formula  symmetry  system  functional  remark  result
m-HfO2  -  W_Hf-S_O complex, in its lowest form at each charge  r²SCAN  the supercell may bias an open shell's anisotropy; not checked against measurements  formation energy shift per percent of tensile biaxial (001) strain, q = +1, at EF = EV -99 meV/%; dE_f/dε (uniaxial stress ∥ [100], tensile ε > 0, q = +1, EF = E_VBM) 8 meV/%
the gas-phase protolysis WH3Cl2 + H2 → WH4Cl + HCl  -  -  ωB97M-V//ωB97X-D3(BJ)  this method missed its lab check on transition metals' reaction enthalpies; strong spin-orbit coupling is left out  heat of reaction ΔH at 298 K 137.1 kJ/mol; Gibbs free energy of reaction at 100 °C and 1 bar 126.3 kJ/mol; Gibbs free energy of reaction at 200 °C and 1 bar 123.5 kJ/mol; Gibbs free energy of reaction at 300 °C and 1 bar 120.8 kJ/mol; Gibbs free energy of reaction at 400 °C and 1 bar 118.2 kJ/mol
wurtzite AlN  -  H_i-Zn_Al complex, net spin 1 μB at charge +1 and 0 μB at charge 0  DD-r2SCAN  -  generalised configuration coordinate offset ΔQ between the +1 and 0 charge states 1.49 amu^½ Å; maximum atomic displacement between charge states +1 and 0 0.14 angstrom
N1 V2  P-31m, trigonal  C_i, most stable site, C next to 6 V and 1 N, host N displaced off the lattice sites  r²SCAN  -  d_min(C-V) 1.96 angstrom; d_min(C-N) 2.53 angstrom; offset of the carbon atom from the closest occupied vanadium site (perfect-crystal position) 1.88 angstrom; C displacement from the center of the nearest N vacancy 2.1 angstrom
elementary step CH3OH* → CH2OH* + H* on CH2CHCH2-covered Mo(321) with 2.7 preadsorbed CH2CHCH2 per nm²  -  1.11 nm² cell  RPBE//rev-vdW-DF2  not checked against measurements  energy change of the surface reaction, each species adsorbed on its own -0.26 eV
reaction cyclo[C(CH3)(SiCl2)CHCHCHCH]* → cyclo[C(CH3)(SiCl)CHCHCHCH]* + Cl* on Si-terminated ZrSi2(021) (axes c < a < b)  -  -  harmonic transition-state theory on rev-vdW-DF2  this method missed its lab check on barriers  log10 of the forward rate constant in s⁻¹ at 200 °C 9.2; log10 of the forward rate constant in s⁻¹ at 300 °C 9.8; log10 of the forward rate constant in s⁻¹ at 400 °C 10.1; lg(k_rev/s⁻¹) at 300 °C, site-normalised, unit coverages 4.2
the reaction SiBr4* → SiBr3* + Br* on Si-terminated Mo3Si(110) precovered with 11.8 Si per nm²  -  1.35 nm² cell  rev-vdW-DF2  this method missed its lab check on clean surfaces' barriers; the saddle is mainly another motion than the bond's breaking; it binds differently on the clean surface; the clean surface's value is doubtful  transition-state destabilisation relative to the clean surface, both energies referenced to the gas (positive = less stable) 0.37 eV
β-Si3N4  P63/m, hexagonal  Mg_Si-Hf_Si complex, charge -1, spin 1/2, about Cs symmetry, nucleus: Mg with 4 N at 1.90 to 2.01 Å, part of the defect, 2.01 Å from the atom with the most spin  r2SCAN on HSE06 geometries  -  site spin magnetisation (Voronoi-cell integration) -0.003 electrons
diamond (C)  -  Bi_C, neutral, 1 unpaired electron, 1e20 defects/cm³  HSE06 (partly with r2SCAN force constants) + T-matrix and Boltzmann transport  the same calculation in r2SCAN missed its lab check; leaves out scattering by the defect's spin or reorientation; from a small supercell, whose images affect the defect strongly  lattice contribution to the thermal conductivity at 200 K 389 W m-1 K-1; lattice contribution to the thermal conductivity at 400 K 397 W m-1 K-1; lattice contribution to the thermal conductivity at 600 K 384 W m-1 K-1
bare Ta(110)  -  ordered monolayer of the phosphonic acid C6H7O3P (R-PO(OH)2 → RPO3* + H2, R = phenyl)  r2SCAN+rVV10 on rev-vdW-DF2 geometries  not checked against measurements; a small difference, which magnifies errors  incremental reaction energy per added molecule (3.72 → 4.35 nm⁻², negative if exothermic) -3.3 eV; incremental reaction energy per added molecule (4.35 → 5.21 nm⁻², negative if exothermic) -3.0 eV
C1 Si1  P63mc, hexagonal  substitutional Si on the C site at the Si core of the 90° Shockley partial on the basal plane, 4H polytype, Burgers vector 1/3⟨1-100⟩, line along ⟨11-20⟩, glide plane (0001), core structure: glide set, with the double-period reconstruction, one defect per 12.3 Å of line  dielectric-dependent r2SCAN hybrid on r2SCAN geometries  the same calculation in r2SCAN missed its lab check in Si  defect–dislocation interaction energy at defect charge q = 0, with attraction counted as positive 2.42 eV
wurtzite GaN  P63mc  Be on Ga's site next to Fe on Ga's site, charge -1, spin 5/2, about C1 symmetry, nucleus: Fe with 4 N at 1.95 to 1.99 Å, part of the defect and with the most spin  DD-PBE0 on HSE06 geometries  -  site spin magnetisation (Voronoi-cell integration) 4.066 electrons